crystal, symmetry, system, method, result
A15 V3Ir, Pm-3n, T = 600 K, r2SCAN, heat-carrier mean free path (median) 30 nm; median group velocity of heat-carrying phonons 2.6 km/s; median relaxation time of heat-carrying phonons 15 ps
CaCuP2O7, P21/c, -, r2SCAN, pressure coefficient of the highest-frequency mode 5.6 cm-1/GPa; mode Grüneisen parameter γ of the highest optical phonon 0.34; lowest mode Grüneisen constant from 50 cm-1 upwards -0.5; elastic bulk modulus 72 GPa
CaZnOS, P63mc, electrons, HSE06 + spin-orbit coupling, largest ratio of power factor to scattering time at 300 K 2.2 ×10¹⁰ W/(m K² s); largest ratio of power factor to scattering time at 600 K 6.0 ×10¹⁰ W/(m K² s); largest ratio of power factor to scattering time at 900 K 11 ×10¹⁰ W/(m K² s)
Ga2SeS2, Cc, -, r2SCAN, optical permittivity ε_opt 5.79; vibrational part of the static dielectric constant 3.85; n 2.41; Δn 0.085; electronic zero-frequency reflectivity R(0) 0.170; electronic dipole polarizability 17.1 Å³ per formula unit